DFT results

## bare TiN(100), Si atom (bonded to H and 3 N, and to N of the surface) of intact adsorbed SiH(NMe2)3, coverage 0.86 per nm²
r2SCAN ΔSCF on r2SCAN+rVV10 geometries results
remark: not checked against measurements; the hole is probably overscreened in this small cell
core-level Si 2p3/2 binding-energy shift (relative to Si bonded to H and 3 N in gaseous SiH(NMe2)3, after adding the adsorbate-free surface's work function): -1.12 eV
final-state (screening) part of the Si 2p3/2 shift (relative to Si bonded to H and 3 N in gaseous SiH(NMe2)3, after adding the adsorbate-free surface's work function): -2.34 eV

## Si(100)-(2×1):H,OH with one of each on every dimer and all OH along the same edge of the row, Mo atom (bonded to 2 O and 2 Cl, and to O of the surface) of intact adsorbed MoO2Cl2, surface coverage 0.85 nm⁻²
r2SCAN+rVV10 results
remark: at best metastable, as a reacted form is lower
d_Mo-O: 1.69 Å
d$_{min}$(Mo–Cl): 2.27 Å
longest Mo–Cl bond length: 2.32 Å
Mo–O bond length to the surface: 2.26 Å
z coordinate relative to the highest non-hydrogen atom of the slab without adsorbate: 1.1 Å

## adsorbed CCHCHC on Ru(0001) with preadsorbed CN at 2.0 per nm², cell cross-section 1.02 nm^2
rev-vdW-DF2 results
Bader charge on the adsorbate (net): -0.95 e
adsorbate-induced work function change: -0.36 eV
highest unscaled harmonic adsorbate frequency ω$_{max}$: 3058 1/cm

## amorphous Si$_{3}$N$_{4}$ with surface densities of 4.3 NH$_{2}$ and 4.3 NH per nm², reaction N-H* + Mo(NtBu)2(NMe2)2 → N-Mo(NtBu)2(NMe2)* + HNMe2 (Mo(NtBu)2(NMe2)2 = bis(tert-butylimido)bis(dimethylamido)molybdenum) at a full inhibitor layer of acetic acid (bound by AcOH + NH2* → C2H3O2* + NH3; 4.3 per nm²), less one molecule per cell,, simulation cell cross-section 1.16 nm²
rev-vdW-DF2//r2SCAN+rVV10 results
remark: not checked against measurements; its edge-sharing tetrahedra may be unusually reactive; one patch of a glass that a learned potential made; the separated products may be too high; the slab has a lower form
net reaction energy with reactants and products at infinite separation: -0.07 eV